First-principles data

According to r2SCAN meta-GGA, tetragonal La2MgO2Se2 (P-4m2, No. 115) has a √⟨u_c²⟩ of La at 298 K of 0.083 Å, a 298 K rms displacement ⟨u_⊥c²⟩^(1/2) of lanthanum atoms of 0.073 Å, a √⟨u_c²⟩ of Mg at 298 K of 0.091 Å, a 298 K rms displacement ⟨u_⊥c²⟩^(1/2) of magnesium atoms of 0.112 Å, a √⟨u_c²⟩ of O at 298 K of 0.098 Å and a 298 K rms displacement ⟨u_⊥c²⟩^(1/2) of oxygen atoms of 0.079 Å. According to r2SCAN meta-GGA, K2LiCoH6 (P-3m1) has a √⟨u_c²⟩ of K at 298 K of 0.172 Å, a 298 K rms displacement ⟨u_⊥c²⟩^(1/2) of potassium atoms of 0.135 Å, a √⟨u_c²⟩ of Li at 298 K of 0.123 Å, a 298 K rms displacement ⟨u_⊥c²⟩^(1/2) of lithium atoms of 0.145 Å, a √⟨u_c²⟩ of Co at 298 K of 0.113 Å and a 298 K rms displacement ⟨u_⊥c²⟩^(1/2) of cobalt atoms of 0.112 Å. According to r²SCAN+rVV10, orthorhombic Al2Ba3P4 (Pnma, No. 62) has a root-mean-square displacement of phosphorus atoms along a at 298 K of 0.100 Å, a square root of the b-axis mean-square displacement of P at 298 K of 0.097 Å and a √⟨u_c²⟩ of P at 298 K of 0.096 Å. At the r2SCAN meta-GGA level, monoclinic B3Be2KO7 (C2/c, No. 15) shows a root-mean-square displacement of potassium atoms along a at 298 K of 0.101 Å, a square root of the b-axis mean-square displacement of K at 298 K of 0.107 Å, a √⟨u_c²⟩ of K at 298 K of 0.129 Å, a root-mean-square displacement of beryllium atoms along a at 298 K of 0.080 Å, a square root of the b-axis mean-square displacement of Be at 298 K of 0.073 Å and a √⟨u_c²⟩ of Be at 298 K of 0.099 Å.